Calculated properties

HSE06 hybrid DFT predicts that a (010) slab of monoclinic CaBiO₂Cl (P2₁/m) (t_film = 8.2 Å) has an ionization potential of 6.54 eV.
rigid-ion Morse (force field) predicts that tetragonal ordered Mg₀.₂₅Zn₀.₇₅O (I4/mmm) has a volume per atom of 9.2 Å^3/atom.
WC predicts that a (101̄0) slab of trigonal YScPd₂Ga₂ (P3̄m1) (t_film = 11.4 Å) has a calculated energy gap of 0.00 eV.
MVS gives a (112̄0) slab of rhombohedral CsTlO₂ (R3̄m) (t_film = 3.5 Å) a calculated energy gap of 2.49 eV.
r2SCAN meta-GGA gives monoclinic Zr₂Ta₃Ge₄ (P2₁/c) an a-axis length of 6.977 Å, a cell parameter along the b axis of 6.968 Å, a unit-cell parameter c of 6.850 Å, a mass per unit volume of 10.78 g/cm³, an average nearest-neighbor distance ⟨d_NN⟩ of 2.631 Å and an angle between the a and c axes of the conventional cell of 109.9 °.
vdW-DF gives Ba3SrV2O8 (Amm2) (remark: doubtful: the result may owe much to the strain of another method's geometry) a magnetic moment of 0.13 μB/atom.
DFT (PBEsol) predicts that orthorhombic FeCo₅Ni₁₂ (Cmmm) has a mean density of states in a window of roughly ±0.4 eV centred on E_F of 1.110 states/eV per atom, a DOS spin polarization near E_F of -61.21 % and a largest on-site spin moment of 2.674 Bohr magnetons.
EAM (force field) gives hexagonal Ni₆CoPt (P6̄m2) an isotropic shear modulus μ (Hill approximation) of 70.54 GPa, an isotropic Young's modulus in the Voigt–Reuss–Hill (VRH) scheme of 188.1 GPa, a maximum zone-centre vibrational frequency of the computational cell of 307.1 cm⁻¹, a ΔE_mix vs. P63/mmc Ni₃Pt and P63/mmc Ni₃Co of -2.121 meV atom⁻¹, a Poisson's ratio (Hill) of 0.333 and a longitudinal sound velocity v_l (polycrystalline) of 4.999 km s⁻¹.
HSE03 gives MgLaSn (P63/mmc) a mean density of states in a window of roughly ±0.4 eV centred on E_F of 0.458 states/eV per atom.
SCAN gives Mg2CdS2Se (Cmc21) (remark: doubtful: it includes the strain energy of another functional's geometry) a formation energy of -1.32 eV/atom.
HSE06 hybrid DFT predicts that orthorhombic Sb₄SiSe₄S₄ (Imm2) has an onset energy of strong light absorption (abs. coeff. 10/μm) of 2.208 eV, a reflectivity R(λ = 589 nm) of 34.01 %, a real part of the complex refractive index at 589 nm of 3.761, an absorption index k at 589 nm of 0.362, a real part of the complex refractive index at 193 nm of 1.693 and an absorption index k at 193 nm of 1.922.
DFT-LDA predicts that monoclinic ordered Al₀.₇₅Ga₀.₂₅SI (Cm) (remark: doubtful: it includes the strain energy of another functional's geometry) has a ΔE_mix vs. Pmn21 GaSI and Pmn21 AlSI of 1.054 meV atom⁻¹.
HSE12s gives hexagonal Hf₄AuZnC₂ (P6̄m2) a calculated energy gap of 0.00 eV.
r2SCAN+D3(BJ)-ATM gives a (100) slab of tetragonal RuIrCu (P4/nmm) (t_film = 10.7 Å) a γ_surf of 3.00 J/m².
MACE-MPA-0 (machine-learned potential) predicts that trigonal Hf₆NO (P3̄1c) has a formation energy of -1.22 eV/atom.
DFT (PBEsol) gives Li2UTe3 (C2/m) an a-axis length of 7.321 Å, a cell parameter along the b axis of 12.68 Å, a unit-cell parameter c of 7.291 Å, a mass per unit volume of 6.610 g/cm³, an average nearest-neighbor distance ⟨d_NN⟩ of 2.961 Å and an angle between the a and c axes of the conventional cell of 109.5 °.
DFT-LDA gives a neutral Sb vacancy (next to 1 Al and 3 In) in InAlSb2 (R3m) (32-atom cell, from the pure elements) (remark: doubtful: it includes the strain energy of another functional's geometry) a formation energy of 2.62 eV.
DFT (PBEsol) gives a (001) slab of orthorhombic LaZr₂Sn (Cmcm) (t_film = 4.4 Å) a mean density of states in a window of roughly ±0.2 eV centred on E_F of 1.073 states/eV per atom.
OFR2 gives tetragonal ordered Hg₀.₅Mg₀.₂₅Zn₀.₂₅Se (I4̄) a formation energy of -0.62 eV/atom.
r2SCAN meta-GGA gives a C atom occupying a P lattice site (site 1 of 3) in monoclinic Ga₆Al₂N₅P₃ (Pm) (1/6 substitution) (remark: doubtful) a substitutional energy of 1.48 eV.
r2SCAN+SOC gives Y3Au5 (P-62m) a mean density of states in a window of roughly ±0.2 eV centred on E_F of 0.473 states/eV per atom.
HSE06 hybrid DFT predicts that a (010) slab of orthorhombic HfAu₅ (Cmmm) (t_film = 18.1 Å) has a mean density of states in a window of roughly ±0.2 eV centred on E_F of 0.365 states/eV per atom.
SG4 gives a (101̄0) slab of hexagonal Sr₂Au₃Al₆ (P6̄2m) (t_film = 13.7 Å) a work function of 3.08 eV.
MACE-MPA-0 (machine-learned potential) gives SrSc2O4 (Cmcm) a formation energy of -3.47 eV/atom.
r2SCAN meta-GGA gives tetragonal ordered Sn₀.₁₂₅Ge₀.₂₅Si₀.₆₂₅ (P4̄2m) an a-axis length of 5.638 Å, a unit-cell parameter c of 5.631 Å, a mass per unit volume of 3.752 g/cm³, an average nearest-neighbor distance ⟨d_NN⟩ of 2.413 Å and an average distance between Ge and its 4 nearest neighbours of 2.423 Å.
HSE06 hybrid DFT gives MgPbTeSe (P-1) a mass per unit volume of 6.629 g/cm³, an average nearest-neighbor distance ⟨d_NN⟩ of 2.923 Å and an average distance between Te and its 6 nearest neighbours of 3.069 Å.
r2SCAN+rVV10 gives As substituting for S (next to 2 Mo and 1 W) in a sheet of WMoS2Se2 (1 in 12) (remark: doubtful: the cell isn't fully relaxed) a substitutional energy of 2.35 eV.
DFT (PBEsol) predicts that tetragonal Co₂Pt (I4/mmm) has a mean density of states in a window of roughly ±0.2 eV centred on E_F of 0.890 states/eV per atom, a Fermi-surface average of v_F of 3.873 10⁵ m/s, a DOS spin polarization near E_F of -54.93 % and a largest on-site spin moment of 1.769 Bohr magnetons.
DFT (PBEsol) predicts that a neutral La vacancy defect (14-fold site) in orthorhombic La₃Pt₂Pd₂Ge₄ (Immm) (calculated in a cell of 33 atoms) has a mean density of states in a window of roughly ±0.4 eV centred on E_F of 0.643 states/eV per atom.
DFT (PBEsol) gives Ba2CrO3F (P4/nmm) a hole conductivity effective mass (directional harmonic mean) of 2.112 mₑ, an isotropic shear modulus μ (Hill approximation) of 45.12 GPa, an isotropic Young's modulus in the Voigt–Reuss–Hill (VRH) scheme of 117.1 GPa, a c11 of 192.3 GPa, a c12 of 71.83 GPa and a c13 of 62.97 GPa.
r2SCAN meta-GGA predicts that monoclinic Be₆Cd₂Zn₄Te₁₁Br (Cm) (middle impurity pair) has a minimum Br–Br separation of 5.828 Å.
HSE06 hybrid DFT gives a (110) slab of cubic Ra₂CaWO₆ (Fm3̄m) (t_film = 12.0 Å) an E_vac − E_CBM of 2.17 eV.